First-principles data

Formula  Symmetry  System  Method  Remark  Result
monoclinic ZrO2  P21/c  niobium-on-zirconium substitution next to interstitial fluorine  r2SCAN  Nb_Zr–F_i can rearrange into a lower defect; the host may rearrange around F_i(0); F_i can rearrange into a lower defect  binding energy (positive if they attract) (Nb_Zr(+1) + F_i(0) → Nb_Zr–F_i(+1)) 0.02 eV
MnCoAs  Pnma  (001) surface, ending in Mn over As  r2SCAN  -  surface energy 1.53 J/m2
monoclinic BaIrO3  C2/m  neutral Ir vacancy, site 4i at 0.42 0 0.33, Ir-rich  r2SCAN  -  formation energy 0.41 eV
Bi3B5O12  Pnma  oxygen monovacancy, 4c position, (x, y, z) = (0.34, 0.25, 0.15)  r2SCAN+rVV10 with HSE06 band edges  -  zero phonon line (electron capture at charge +1) 2.58 eV; relaxation energy (electron capture at charge +1) 1.04 eV; mean phonon energy (electron capture at charge +1) 50 meV; classical barrier to nonradiative capture (electron capture at charge +1) 0.58 eV; emission peak if radiative (electron capture at charge +1) 1.55 eV; emission width at 300 K (electron capture at charge +1) 0.62 eV
Cr3(PO4)2  P21/c  neutral phosphorus monovacancy, phosphorus-rich environment  r2SCAN+U  -  unrelaxed formation energy 13.53 eV; change of net moment 1 μB
SiSe2  P21/c  Se vacancy, site 4e at 0.49 0.19 0.73, in the growth that favours it most  r2SCAN+rVV10 with HSE06 band edges  -  formation energy with Fermi level at valence band top (charge +2) 0.83 eV; formation energy with Fermi level at valence band top (charge +1) 2.04 eV; formation energy with Fermi level at valence band top (charge 0) 1.28 eV; formation energy with Fermi level at valence band top (charge -1) 3.92 eV; formation energy with Fermi level at valence band top (charge -2) 6.93 eV
monoclinic HfO2  -  strontium-on-hafnium substitution next to a titanium-on-hafnium substitution  HSE06  the host may rearrange around Sr_Hf–Ti_Hf(+1); a lower state of Sr_Hf–Ti_Hf(+1) may be missing; the host may rearrange around Sr_Hf–Ti_Hf(0)  transition level above valence band (+1/0) 0.48 eV; transition level below conduction band (+1/0) 5.21 eV
wurtzite GaN  -  migration of the chlorine interstitial, singly negative  CCSD(T) embedded in RPA+  this method missed its lab check  migration barrier (within the (0 0 1) plane) 1.21 eV
Sr4AlRuO8  Cmmm  (010) surface, ending in 2 O over 2 Sr  r2SCAN  -  surface energy 0.73 J/m2
zinc-blende InP  F-43m  sulfur-on-phosphorus substitution next to a phosphorus monovacancy  HSE06  -  metastable transition level above valence band (+2/+1) 0.99 eV; metastable transition level below conduction band (+2/+1) 0.36 eV
Mn2GeC  P63/mmc  (0001) surface, ending in half a plane of Ge over Mn  r2SCAN  -  surface energy 1.87 J/m2
Mg3WN4  Pmn21  Mg vacancy, site 2a at 0 0.16 0  r2SCAN with HSE06 band edges  -  emission width at 300 K (electron capture at charge -1) 0.45 eV